{"formula": "MgNb2Ni3", "sg": "P4/mmm", "case": "-0.8% biaxial strain in the (001) plane", "xc": "PBEsol", "volume [Å³ per atom]": 14}
{"formula": "AlIn3Mn2", "sg": "Fmmm, #69", "xc": "r2SCAN", "volume [Å³ per atom]": 21}
{"formula": "In3GaAlAs5", "sg": "Cm", "xc": "PET-OMat-S+D3(BJ) (machine-learned potential)", "volume [Å³ per atom]": 26}
{"formula": "Y2H2Se3S", "sg": "Pm", "xc": "HSE06+D3", "volume [Å³ per atom]": 24}